Compound; Symmetry; Case; Functional; Result
CTi2; No. 164; -; MS0; atomic volume 13 Å3/atom
Pt2HfNbSe8; No. 12; -; rVV10; atomic volume 23 Å3/atom
NbTaSi3C5; No. 156; under uniaxial strain of +2% in the [1-100] direction; HSE06; calculated VBM–CBM gap 0.0 eV
Hf2TiO5; Cmc21; at 6 GPa; r²SCAN; atomic volume 13 Å3/atom